We ran DFT (r2SCAN) on a Zn atom (bonded to 4 O; 3.32 Å from the defect) at an O vacancy holding two H (charge 0; as two H on metals; the missing O was bonded to 1 Ga and 2 Zn; nearest metals Zn at 1.7 Å, Ga at 2.2 Å, Zn at 2.6 Å, Zn at 3.3 Å and Ga at 3.7 Å) in a-InGaZnO4 at a low density of 5.53 g/cm³ (remark: such values missed their lab check; a learned potential made the glass; includes a lasting rearrangement of the glass) and found that its ⁶⁷Zn quadrupole coupling constant (C_Q) is 28.1 MHz and its quadrupole asymmetry parameter η is 0.85.